First-principles data

Q: What does DFT (r2SCAN) give for Ni6Mg2C in Fm-3m?
A: The mean Bader atomic volume of magnesium is 5.0 Å3, the mean Bader atomic volume of nickel is 13.5 Å3 and the mean Bader atomic volume of carbon is 8.0 Å3.

Q: What does r2SCAN+rVV10 give for CuKCs4Sb2 in R-3m?
A: The mean Bader atomic volume of cesium is 41.0 Å3, the mean Bader atomic volume of potassium is 27.1 Å3, the mean Bader atomic volume of copper is 25.6 Å3 and the mean Bader atomic volume of antimony is 60.8 Å3.